Calculated properties

At the rev-vdW-DF2//r2SCAN+rVV10 level, AlMe2Cl adsorbed on chlorinated rutile TiO2(110), with 2.6 terminal Cl and 2.6 bridging Cl per nm² (adsorbed without dissociation, 0.87/nm²) (remark: not checked against measurements; depends on the slab's thickness; at best metastable, as a reacted form is lower in r2SCAN+rVV10) shows an E(adsorbate/surface) − E(surface) − ½E([AlMe2Cl]2) of -0.81 eV.

At the LAK on r2SCAN geometries level, an In atom (with a share of the trapped electrons; neighbours O at 2.10, 2.12 and 2.15 Å; nearest metal Ga at 3.12 Å; 1.69 Å from the defect) at an O vacancy (charge 0; the missing O was bonded to 3 In and 1 Ga; nearest metals In at 1.7 Å, In at 2.2 Å, Ga at 2.2 Å, In at 2.3 Å and Ga at 3.5 Å) in glassy InGaZnO4 (remark: such values missed their lab check, which had only other elements; a learned potential made the glass; it may ionize in a larger cell) shows a ¹¹⁵In NQCC (C_Q) of 159 MHz and a quadrupolar asymmetry of 0.46.

According to PBEsol + Boltzmann transport with a constant relaxation time, BaRhIn2 intermetallic in #63 (r²SCAN meta-GGA geometry, axes labelled b, c, a from longest to shortest) (remark: the same calculation in r2SCAN missed its lab check on Hall coefficients for a constant mean free path) has a low-field ordinary Hall constant at 295 K for a field applied along the a direction (positive if hole-like) of -1.28 ×10⁻¹⁰ m³/C, a low-field Hall coefficient R_0 for H ∥ b at T = 295 K of 4.59 ×10⁻¹⁰ m³/C, a low-field ordinary R_H (295 K, H ∥ c) of 1.79 ×10⁻¹⁰ m³/C and a directional mean of the ordinary Hall coefficient for ω_cτ ≪ 1 at 295 K (R_H < 0 for electrons) of 1.70 ×10⁻¹⁰ m³/C.

At the optB88-vdW//rev-vdW-DF2 level, solid molybdenum formation via MoCl5(g) + 5/2 CH3CH2OH(g) → Mo(s) + 5/2 CH3CHO(g) + 5 HCl(g) (remark: this method missed its lab check, putting depositions too far uphill) shows a reaction energy from total electronic energies of 3.12 eV, a free energy change of the reaction at 200 °C, 1 bar of each gas of -0.16 eV, a free energy change of the reaction at 300 °C, 1 bar of each gas of -0.70 eV and a free energy change of the reaction at 400 °C, 1 bar of each gas of -1.25 eV.